We ran HSE06 on NaMgBi [Cmc21] and found that its computed band gap Eg is 0.34 eV. When Cu2 K1 Se4 Ta1 [Ama2] is calculated with r2SCAN+rVV10, the density is 5.44 g/cc, the energy above the convex hull of competing phases is -2 meV per atom and the energy of cohesion is 4.37 eV/atom.